Calculated properties

| Compound | Space group | Functional | Result |
|---|---|---|---|
| Zr3Cu3Zn8 | Immm | r²SCAN | electrons per atom (filled shells, Zr 4d) 3.6; band centre from the Fermi level (filled shells, Zr 4d) -1.85 eV; electrons per atom (filled shells, Cu 3d) 9.8; band centre from the Fermi level (filled shells, Cu 3d) -3.16 eV; electrons per atom (filled shells, Zn 3d) 9.9; band centre from the Fermi level (filled shells, Zn 3d) -7.43 eV |
| CsNaPbS2 | C2/m | r2SCAN+rVV10 | electrons per atom (filled shells, Cs 5p) 6.0; band centre from the valence band top (filled shells, Cs 5p) -8.43 eV; electrons per atom (filled shells, Pb 6s) 1.9; band centre from the valence band top (filled shells, Pb 6s) -6.87 eV; electrons per atom (filled shells, Pb 6p) 1.7; electrons per atom (filled shells, S 3p) 5.0 |
| BaGe3 | P6_3/mmc | r²SCAN | electrons per atom (filled shells, Ba 5p) 6.0; band centre from the Fermi level (filled shells, Ba 5p) -14.00 eV; electrons per atom (filled shells, Ge 4s) 1.6; band centre from the Fermi level (filled shells, Ge 4s) -7.88 eV; electrons per atom (filled shells, Ge 4p) 2.8; band centre from the Fermi level (filled shells, Ge 4p) -3.19 eV |
| MoNiPt2 | I4/mmm | r²SCAN | electrons per atom (filled shells, Mo 4d) 5.2; band centre from the Fermi level (filled shells, Mo 4d) -3.30 eV; electrons per atom (filled shells, Ni 3d) 8.8; band centre from the Fermi level (filled shells, Ni 3d) -1.77 eV; electrons per atom (filled shells, Pt 5d) 8.8; band centre from the Fermi level (filled shells, Pt 5d) -4.38 eV |